| Formula | Symmetry | System | Theory | Remark | E$_f$ [eV] |
|---|---|---|---|---|---|
| Mg2SiO4 | Fd-3m | neutral Si vacancy, 56-atom cell, from the pure elements | DFT (PBE) | - | 15.75 |
| TiSrSi$_2$ | Pmc2$_1$, no. 26 | V$_{\mathrm{Sr}}$ (q = 0), 32-atom host supercell, chemical potentials taken from the elemental phases | DFT (PBEsol) | - | 2.35 |
| ZnMg$_5$O$_6$ | P2/m, no. 10 | V$_{\mathrm{O}}$ (q = 0) (site 3 of 4), 24-atom host supercell, chemical potentials taken from the elemental phases | DFT (PBE) | - | 5.37 |
| FeCoNi | I4mm | neutral Ni vacancy, 27-atom cell, from the pure elements | DFT (PBE) | - | 1.90 |
| Sn$_2$GeSi | R3m, no. 160 | Sn$_{\mathrm{Ge}}$ (q = 0), 28-atom host supercell, chemical potentials taken from the elemental phases | SevenNet-l3i5 (machine-learned potential) | - | 0.27 |
| PtSnS$_2$Se$_2$ | P2/m, no. 10 | V$_{\mathrm{Se}}$ (q = 0), 24-atom host supercell, chemical potentials taken from the elemental phases | rev-vdW-DF2 | - | 1.89 |
| Mg2GeSiN4 | Pc | neutral Ge-on-Mg antisite (site 2 of 2), 32-atom cell, from the pure elements | DFT (PBEsol) | doubtful: it includes the strain energy of another functional's geometry | 3.89 |
| Pt$_3$S$_2$Se$_4$ | P3m1, no. 156 | V$_{\mathrm{S}}$ (q = 0) (site 2 of 2), 36-atom host supercell, chemical potentials taken from the elemental phases | DFT-LDA | doubtful: it includes the strain energy of another functional's geometry | 2.22 |